Computed values

Crystal & Symmetry & Case & Theory & Remark & Result \\
\hline
dysprosium hafnium sulfide Dy$_{2}$HfS$_{5}$ & Pnma & (001)-oriented surface & r2SCAN & 4f levels left out & valence band maximum below the vacuum level 6.43 eV \\
Mg2Ir6B & Fm-3m & wavelength: 633, thickness: 10 & PBEsol & - & CIE b* 10; chroma √(a*² + b*²) 10; solar absorptivity of a planar surface 33 %; visible light transmission (VLT) at 10 nm film thickness 23 %; energy width of the hyperbolic regime 0.00 eV; reflectivity difference ΔR between polarisations at λ = 633 nm 0 points \\
Bi$_{2}$TeSe$_{2}$ & Pnma & - & a fit to the RPA's screening (on r²SCAN's bands) & - & screening parameter μ 1.17 Å⁻¹ \\
barium hafnium oxide Ba$_{6}$HfO$_{8}$ & Fm-3m & - & r2SCAN & - & volume 20.8 Å³/atom \\
Sc3SbTe2 & Immm & - & r²SCAN+rVV10 & - & volume 25.2 Å³/atom \\
ZnBa$_{2}$O$_{2}$Cl$_{2}$ & C2/m & - & HSEsol & - & optical dielectric constant 3.26; frequency of the lowest Γ-point optical mode 78 1/cm; highest Γ-point phonon frequency including LO–TO splitting 766 1/cm \\
tetragonal ErCu4Ge2 & P42/mnm, No. 136 & - & r2SCAN & - & intermediate principal plasma energy normalized to the largest 0.66; solar absorptivity of a planar surface 40 %; visible light transmission (VLT) at 10 nm film thickness 29 %; localized surface plasmon resonance quality factor −ε$_{1}$/ε$_{2}$ at 633 nm 0.14; R(633 nm) 51 %; reflectivity difference ΔR between polarisations at λ = 633 nm 5 points \\
Cu$_{5}$O$_{10}$As$_{2}$ & P-1 & - & r²SCAN+U & without scattering by spins & BTE-calculated LTC along the a axis at 300 K using r2SCAN+U 3.69 W m⁻¹ K⁻¹; lattice contribution to the thermal conductivity along b at 300 K (Peierls–Boltzmann equation, r2SCAN with a Hubbard U correction) 2.80 W m⁻¹ K⁻¹; c-axis lattice thermal conductivity at 300 K from the Boltzmann transport equation with r2SCAN+U 2.66 W m⁻¹ K⁻¹; phonon thermal conductivity κ$_{ph}$ in the direction where it is highest, from the Boltzmann equation with r2SCAN+U at 300 K 4.34 W m⁻¹ K⁻¹; average lattice thermal conductivity of the isotopically pure crystal at 300 K (BTE, r2SCAN+U) 2.91 W m⁻¹ K⁻¹ \\
iron oxide Fe$_{15}$O$_{16}$ & P1 & - & r²SCAN+U & - & enthalpy of formation -1.43 eV atom⁻¹ \\
SrNiSn$_{3}$ intermetallic & I4mm & (001)-oriented surface, without spin polarization & r2SCAN & - & surface energy 0.79 J m-2 \\
Mg2FeIr5B2 & P4/mbm & - & r2SCAN & - & maximum on-site magnetic moment 3.26 μ_B; net magnetization 0.00 T; abs(P(E$_{F}$)) 0.00 %; E(lowest non-FM order) − E(FM) -26 meV per magnetic atom \\
magnesium zinc sulfide MgZn$_{2}$S$_{3}$ & Cmc2$_{1}$ & - & HSE06 & - & calculated energy band gap 3.78 eV \\
strontium zirconium oxide Sr$_{2}$ZrO$_{4}$ & P4$_{2}$/ncm & - & an optimally tuned hybrid (PBE-based) & - & optimally tuned short-range exact-exchange fraction 25.5 %; quadratic spread of the Wannier function used to tune the functional 1.29 Å² \\
M'-gadolinium tantalate & - & - & r²SCAN with the gap of HSE06, with independent particles & - & 248 nm k value of the film 0.00; film n at 248 nm 2.33 \\
sodium boride NaB$_{6}$ & Pm-3m & - & PBEsol & - & shear elastic modulus 79 GPa; elastic modulus (E) 200 GPa \\
calcium yttrium niobium oxide Ca$_{2}$YNbO$_{6}$ & P2$_{1}$/c & - & r2SCAN & - & shear elastic modulus 81 GPa; elastic modulus (E) 206 GPa \\